rock-salt MgO with 2 Nb for Mg and 6 Li for Mg in 16 formula units, lowest arrangement found, stress-free, space group Fmmm by r²SCAN+rVV10 (remark: not checked against measurements) -> effective coordination number of Li 5.3, largest displacement of Li from its ideal site 0.21 Å, mean bond length of Nb 1.960 Å, shortest bond of Nb 1.904 Å, effective coordination number of Nb 5.1, largest displacement of Nb from its ideal site 0.22 Å